Computed values

With RPBE on r2SCAN+rVV10 geometries, we obtain for one Y atom on free-standing monolayer 1H-MoTe2 with one Te vacancy in the upper face (remark: the same calculation in r2SCAN+rVV10 missed its lab check; the highest hop lies on one face, not in the crossing) a transition-state energy relative to the isolated atom, for passage through the sheet of -1.44 eV and an energy difference between the penetration transition state and an adatom on the pristine sheet, positive if the transition state is higher of -0.13 eV.